Simulation summary

When a Li_Ga center in alpha-gallium mononitride (net charge +1, electron spin 3/2, roughly Cs local symmetry) is calculated with DD-PBE0 on HSE06 geometries (remark: a lower, rearranged state exists; the ground state is unsure), the net spin on all the Ga atoms is -0.07 electrons, the net spin on all the Li atoms is 0.10 electrons and the net spin on all the N atoms is 2.97 electrons.

We ran PBEsol on HSE06 geometries on a substitutional Tc impurity at the Ga site in InGaZnO4 [P2/m] (Ga and Zn arranged in rows, +3 charge state, total spin 1/2, symmetry close to Cs) and found that its net spin on all the Ga atoms is 0.01 electrons, its net spin on all the In atoms is 0.01 electrons, its net spin on all the O atoms is 0.34 electrons, its net spin on all the Tc atoms is 0.64 electrons and its net spin on all the Zn atoms is 0.00 electrons.